monoclinic gallia / DFT (PBEsol) / enthalpy of formation -1.9 eV/atom [measured: formation enthalpy = -1083.5 kJ/mol (298 K)]
Ta3Al5 in Pmmm / SCAN (remark: doubtful: it includes the strain energy of another functional's geometry) / enthalpy of formation -0.3 eV/atom
AgAlCoPt in F-43m, #216 / AM05 / enthalpy of formation -0.2 eV/atom
Pb2Bi2Te5 in R3m / DFT (PBE) (remark: doubtful: it includes the strain energy of another functional's geometry) / enthalpy of formation -0.3 eV/atom [measured: Pb2Bi2Te5 (P-3m1): formation enthalpy = -225 kJ/mol, or -0.259 eV/atom]